{"formula": "the gas-phase ion-pair formation e⁻ + Sn(CF3) → Sn⁺ + CF3⁻ + e⁻", "xc": "ωB97M-V//ωB97X-D3(BJ)", "remark": "not checked against measurements", "thermodynamic energy threshold E_thr at 0 K [eV]": 7.57}
{"formula": "gas-phase reaction e + Rh(OH)₂ → OH⁺ + Rh(OH) + 2e", "xc": "CCSD(T)//ωB97X-D3(BJ)", "remark": "not checked against measurements", "thermodynamic energy threshold E_thr at 0 K [eV]": 16.32}
{"formula": "gas-phase dissociative ionization e⁻ + SiMe2I2 → SiMe2I + I⁺ + 2 e⁻", "xc": "B2GP-PLYP-D3(BJ)//ωB97X-D3(BJ)", "remark": "not checked against measurements", "thermodynamic energy threshold E_thr at 0 K [eV]": 13.55}
{"formula": "the gas-phase dissociative ionization e⁻ + AsOI2 → AsOI + I⁺ + 2 e⁻", "xc": "CCSD(T)//ωB97X-D3(BJ)", "remark": "not checked against measurements", "thermodynamic energy threshold E_thr at 0 K [eV]": 10.55}
{"formula": "gas-phase dissociative electron attachment e⁻ + TeCl(OiPr) → TeCl + OiPr⁻", "xc": "B2GP-PLYP-D3(BJ)//ωB97X-D3(BJ)", "remark": "not checked against measurements", "thermodynamic energy threshold E_thr at 0 K [eV]": 0.58}
{"formula": "the gas-phase dissociative electron attachment e⁻ + ZrCpMe3 → ZrMe3⁻ + Cp", "xc": "B2GP-PLYP-D3(BJ)//ωB97X-D3(BJ)", "remark": "not checked against measurements", "thermodynamic energy threshold E_thr at 0 K [eV]": 4.10}
{"formula": "the gas-phase dissociative electron attachment e⁻ + BH2F → BH2 + F⁻", "xc": "ωB97M-V//ωB97X-D3(BJ)", "remark": "not checked against measurements", "thermodynamic energy threshold E_thr at 0 K [eV]": 3.98}
{"formula": "gas-phase dissociative ionization e⁻ + SbEt2 → SbEt⁺ + C2H5 + 2 e⁻", "xc": "PBE0-D3(BJ)//ωB97X-D3(BJ)", "remark": "not checked against measurements", "thermodynamic energy threshold E_thr at 0 K [eV]": 9.91}
{"formula": "gas-phase dissociative electron attachment e⁻ + TaO(OMe) → Ta(OMe) + O⁻", "xc": "CCSD(T)//ωB97X-D3(BJ)", "remark": "not checked against measurements; spin-contaminated", "thermodynamic energy threshold E_thr at 0 K [eV]": 6.80}
{"formula": "the gas-phase dissociative electron attachment e⁻ + InH2Ph → InHPh⁻ + H", "xc": "B2GP-PLYP-D3(BJ)//ωB97X-D3(BJ)", "remark": "not checked against measurements", "thermodynamic energy threshold E_thr at 0 K [eV]": 1.39}
{"formula": "dissociative electron attachment to gas-phase Ru(CO)₃ producing Ru(CO)₂⁻ and CO", "xc": "CCSD(T)//ωB97X-D3(BJ)", "remark": "not checked against measurements", "thermodynamic energy threshold E_thr at 0 K [eV]": 0.25}
{"formula": "gas-phase dissociative electron attachment e⁻ + GeMe2(SiH3) → GeMe2⁻ + SiH3", "xc": "B2GP-PLYP-D3(BJ)//ωB97X-D3(BJ)", "remark": "not checked against measurements", "thermodynamic energy threshold E_thr at 0 K [eV]": 1.46}
{"formula": "gas-phase reaction e + (AlH₃)2 → AlH₃ + AlH₃⁻ (dissociative attachment)", "xc": "ωB97M-V//ωB97X-D3(BJ)", "remark": "not checked against measurements", "thermodynamic energy threshold E_thr at 0 K [eV]": 1.13}
{"formula": "gas-phase dissociative attachment (e + Fe(NO)₂ → NO⁻ + Fe(NO))", "xc": "B2GP-PLYP-D3(BJ)//ωB97X-D3(BJ)", "remark": "not checked against measurements; a ground state's spin is unsure", "thermodynamic energy threshold E_thr at 0 K [eV]": 2.09}
{"formula": "gas-phase dissociative electron attachment e⁻ + n-C3F7OCH3 → CH3OCFCF2CF3 + F⁻", "case": "parent molecule: heptafluoropropyl methyl ether", "xc": "ωB97M-V//ωB97X-D3(BJ)", "remark": "not checked against measurements", "thermodynamic energy threshold E_thr at 0 K [eV]": 1.84}
{"formula": "the gas-phase dissociative electron attachment e⁻ + Ta(SiCl3)Cl4 → Ta(SiCl3)Cl3⁻ + Cl", "xc": "PBE0-D3(BJ)//ωB97X-D3(BJ)", "remark": "not checked against measurements", "thermodynamic energy threshold E_thr at 0 K [eV]": 1.07}